DFT results

According to DFT (r2SCAN), Rh replacing Si in cobalt disilicide [No. 225] (remark: not checked against measurements) has a formation energy relative to the most stable Rh site in the extreme Co-rich limit, where a native defect has zero formation energy of 1.26 eV, a formation energy relative to the most stable Rh site in the extreme Si-rich limit, where a native defect has zero formation energy of 2.67 eV and a relative formation energy of Rh (most stable site = 0) at chemical potentials midway between the two limits of 1.96 eV.